cubic BN (F-43m) with Si at 1.56% of the N positions and a dopant density of 1.3 × 10²¹ /cm³, periodically repeated neutral impurity with 3m point symmetry, at the pure host's r2SCAN lattice constants, SOC not included; r²SCAN (remark: not checked against measurements; another form is close in energy, and other methods may prefer it); calculated average energy of the lowest minority-spin dopant band in the gap above the VB edge 1.68 eV; calculated lower edge of the lowest minority-spin in-gap impurity band relative to the VBM 1.49 eV; calculated minority-spin lowest impurity band in the gap, top above the valence band maximum 1.90 eV; filling of the lowest minority-spin impurity-derived band between the VBM and CBM 100 %; Si character of the lowest minority spin in-gap impurity band 27 %; site-projected weight on the neighbors of Si (lowest in-gap impurity band, minority spin) 32 %
Ir (iridium) (space group Fm-3m, cubic), random distribution of Br on the Ir sublattice, N_defects/N_sites = 2.9/100; PBEsol; density of states at the Fermi level 0.91 states/(eV atom)
the reaction Rh(EtCp)(cod)* + O* → Rh(cyclo[C(CHCH3)CHCHCHCH])(cod)* + OH* on Rh(211) precovered with 7.9 O per nm², 1.78 nm² cell, cod: 1,5-cyclooctadiene; r²SCAN+rVV10//rev-vdW-DF2 (remark: the same calculation in rev-vdW-DF2 missed its lab check on clean surfaces' barriers; the layer rearranges into a higher form than its reference, and a lower one may exist; the slab's lower magnetic state isn't used); ETS − EIS, with the reactants adsorbed separately as the initial state 1.17 eV
amorphous gallium-zinc oxide (2:1 Ga:Zn), O atom (of those within 4 Å) whose 1s level changes most at an O vacancy (charge 0); r²SCAN with a full core hole (remark: such values missed their lab check; a learned potential made the glass; some sites include a lasting rearrangement of the glass); mean O K-edge absorption onset over 32 sites (cross-section threshold 0.25 Mb, 1 eV broadening, calibrated to the measured ZnO peak) 532.34 eV; minimum O K-edge absorption onset over 32 sites (cross-section threshold 0.25 Mb, 1 eV broadening, calibrated to the measured ZnO peak) 531.36 eV; highest O K-edge XAS onset energy among 32 sites (at a cross section of 0.25 Mb, broadened by 1 eV, aligned to the experimental ZnO peak) 533.18 eV; SD (1σ) of the O K-edge XANES onset energy over 32 sites 0.46 eV; mean O K-edge leading-edge position at 0.25 Mb for the 11 sites with 2 Ga and 1 Zn in the first coordination shell (1 eV broadening, calibrated to the experimental ZnO peak position) 532.21 eV; 13-site average of the K-shell photoabsorption threshold Eth of O in 3-fold Ga coordination (0.25 Mb crossing, 1 eV smearing, calibrated to the experimental ZnO peak position) 532.58 eV
amorphous indium-zinc oxide (1:2 In:Zn), O atom (neighbours Zn at 1.92 Å (which has 4 O), In at 2.03 Å (5 O), In at 2.08 Å (6 O)), defect-free, melt-quenched sample 2, broadened by 1 eV, energy scale aligned to the experimental peak of ZnO; LAK with a full core hole on r²SCAN geometries (remark: not checked against measurements; a learned potential made the glass); O K-edge absorption cross section at the 1st of 2 peaks 0.79 Mb; cross section at the 2nd of 2 maxima in the O K-edge NEXAFS 0.76 Mb
tetragonal SrTiO3 (space group I4/mcm), Cu on Ti's site, net spin 2 μB at charge -1 and 1 μB at charge -2; DD-r²SCAN (remark: depends on the cell's size; may include a distortion of the host itself; such values missed their lab check); FWHM at 0 K of the luminescence from electron capture by a centre of charge -1 0.53 eV; full width at half maximum of the emission band at 0 K for hole capture at charge -2 0.51 eV
amorphous indium-zinc oxide (1:3 In:Zn), Zn atom (bonded to 4 O and 1 H; to 4 O without the defect; 1.93 Å from the defect) at interstitial H (charge -1; as H on metal; nearest metals Zn at 1.6 Å, Zn at 1.9 Å, In at 2.2 Å, Zn at 3.0 Å and Zn at 3.1 Å); LAK on r²SCAN geometries (remark: such values missed their lab check; a learned potential made the glass; usually not the lowest form at this charge); zinc-67 quadrupolar coupling C_Q 23.9 MHz
bare C-type (bixbyite) In2O3(111), etch step *InF + HF(g) → *InF-F + H (on 1 O) (HF splitting its H-F bond; once the site has reacted with 1 HF), cell area 1.78 nm²; r²SCAN+rVV10 (remark: not checked against measurements; no saddle was found; the barrier from the intact adsorbed state is unknown); forward barrier from the starting geometry of the path 0.00 eV
breaking of the Ge-O bond in a cluster model of GeO2, Ge(OH)3-OGe(OH)3, on reaction with H3PO4 in the aqueous phase, 4 additional explicit H₂O, etchant at 1 mol L⁻¹, associative reaction path; ωB97M-V/SMD//B3LYP-D4 (remark: this method missed its lab check); electronic energy ΔE of the product complex referenced to the free reactants -65.9 kJ/mol
periclase (magnesium monoxide), sulfur–vacancy pair moving on the oxygen sublattice, path: the lowest for long-range travel, charge +2; r²SCAN (remark: not checked against measurements); barrier height for migration 2.49 eV; migration volume ΔVm = ∂Em/∂P 6.4 Å3; strain derivative of the migration barrier for biaxial strain in the (001) plane (tensile positive), minimum over orientations -102 meV/%; strain derivative of the migration barrier for biaxial strain in the (001) plane (tensile positive), maximum over orientations -88 meV/%; minimum strain derivative of the migration barrier over orientations, uniaxial stress along [110] (tensile strain positive) -144 meV/%; upper limit over orientations of the slope of hopping barrier versus tensile strain, uniaxial loading along [110] 48 meV/%
zincblende gallium monoarsenide, Ga_i defect, minimum-energy configuration at every charge state; HSE06; diagonal component of the isotropic elastic dipole tensor, P11 = P22 = P33 (charge state +1, EF at VBM, positive for lattice expansion) 9.5 eV
rutile tin(IV) oxide, Cl_O defect, charge state +1, free-carrier scattering neglected, defect concentration 1 × 10²⁰ cm⁻³, directionally averaged; PBEsol (partly with r²SCAN force constants) + T-matrix and Boltzmann transport (remark: the same calculation in r2SCAN missed its lab check on dopants that give free carriers; the defect's scattering is probably a little low); κL (300 K, defect IFC perturbation only) 31.1 W m⁻¹ K⁻¹